1. orthorhombic Na4Cr2O5 (space group Fddd): PBE+U calculated band gap on the k-point mesh, which may exceed the true gap (0 if below 0.1 eV) 1.41 eV
2. Ba2FeIrO6 (space group P-3m1): PBE+U calculated band gap on the k-point mesh, which may exceed the true gap (0 if below 0.1 eV) 0.00 eV